DFT results

## Mo_6 cluster on the clean GaN(10-10) surface, lowest in energy among the flat-lying isomers
r²SCAN+rVV10 results
remark: the flat form isn't level
shortest Mo-Mo internuclear distance in the cluster: 2.20 Å
shortest bond length to surface N: 1.97 Å
overall charge state of the cluster from Bader charge analysis: 1.79 e
net spin magnetization of the cluster by Hirshfeld partitioning: 2.7 μ_B
adhesion energy relative to the free cluster frozen in its supported geometry (positive = bound): 11.72 eV

## a 2-atom Mo cluster on α-cristobalite SiO2(101) with 4.9 Si-H per nm², lowest heaped or upright form
r²SCAN+rVV10 results
shortest Mo-Mo internuclear distance in the cluster: 2.02 Å
shortest bond length to surface H: 2.30 Å
overall charge state of the cluster from Bader charge analysis: 0.11 e
net spin magnetization of the cluster by Hirshfeld partitioning: 0.3 μ_B
adhesion energy relative to the free cluster frozen in its supported geometry (positive = bound): 0.37 eV

## 5-atom molybdenum cluster on the (100) surface of copper, lowest in energy among the flat-lying isomers
r²SCAN+rVV10 results
remark: the program warned about an electronic state
shortest Mo-Mo internuclear distance in the cluster: 2.25 Å
shortest bond length to surface Cu: 2.56 Å
overall charge state of the cluster from Bader charge analysis: 0.98 e
net spin magnetization of the cluster by Hirshfeld partitioning: 3.4 μ_B
adhesion energy relative to the free cluster frozen in its supported geometry (positive = bound): 11.56 eV

## Mo_3 cluster on α-Al2O3(0001) hydroxylated with 15.3 bridging OH per nm², lowest in energy among the flat-lying isomers
r²SCAN+rVV10 results
remark: the flat form isn't level
shortest Mo-Mo internuclear distance in the cluster: 2.16 Å
shortest bond length to surface O: 2.18 Å
overall charge state of the cluster from Bader charge analysis: 0.17 e
net spin magnetization of the cluster by Hirshfeld partitioning: 1.7 μ_B
adhesion energy relative to the free cluster frozen in its supported geometry (positive = bound): 2.33 eV

## Mo_6 cluster on the clean NiAl(110) surface, lowest-energy non-flat-lying structure
r²SCAN+rVV10 results
shortest Mo-Mo internuclear distance in the cluster: 2.33 Å
shortest bond length to surface Ni: 2.53 Å
overall charge state of the cluster from Bader charge analysis: -0.12 e
net spin magnetization of the cluster by Hirshfeld partitioning: 1.2 μ_B
adhesion energy relative to the free cluster frozen in its supported geometry (positive = bound): 12.79 eV

## 3-atom Mo cluster on Mo(110), with half a layer of O in threefold hollows (2×1), lowest-energy configuration found, surface reaction allowed
r²SCAN+rVV10 results
remark: it reacts with the surface, and a lower structure may well be missing
shortest Mo-Mo internuclear distance in the cluster: 2.66 Å
shortest bond length to surface O: 1.98 Å
overall charge state of the cluster from Bader charge analysis: 2.08 e
net spin magnetization of the cluster by Hirshfeld partitioning: 0.0 μ_B
adhesion energy relative to the free cluster frozen in its supported geometry (positive = bound): 12.20 eV